Si$_{0.5}$Ge$_{0.5}$(100)-p(2×2) (clean, asymmetric-dimer model), surface Ge atom (bonded to Si and 2 Ge; level with the surface's top heavy atom) by PBEsol ΔSCF on r2SCAN+rVV10 geometries (remark: one random arrangement of the alloy; a 3p hole stands in for the 3d one) -> Ge 3d5/2 XPS binding energy on the vacuum scale with single-line experimental calibration 33.48 eV, Ge 3d5/2 BE shift from the substrate signal -0.45 eV
clean Ge(100)-p(2×2) surface with asymmetric dimers, surface Ge atom (bonded to 3 Ge, and to C of the adsorbate; 0.4 Å below the adsorbate-free surface's top heavy atom) beside reacted AlMe2Cl (split into CH3AlCl (on Ge) and CH3 (on Ge)), adsorbed at a surface density of 0.78 × 10¹⁴ per cm² by HSE06 ΔSCF on r2SCAN+rVV10 geometries (remark: its lab check passed, but had no case like this; a 3p hole stands in for the 3d one; other products may be lower) -> binding energy E$_b$ of the germanium 3d5/2 level with respect to the vacuum level of the surface without adsorbates (calibrated to one measured line) 33.87 eV, Ge 3d5/2 BE shift from the substrate signal 0.05 eV